Computed values

## an O vacancy with added F near the interface of SiO2 on relaxed Si0.5Ge0.5(001), 0.0 Å into the amorphous SiO2 from interface 1
DFT-r2SCAN results
remark: one site in one model; shallow levels aren't counted; its depth differs with its charge
q(E_F = E_VBM), Si₀.₅Ge₀.₅: 1 e
q(E_F = E_CBM), Si₀.₅Ge₀.₅: -1 e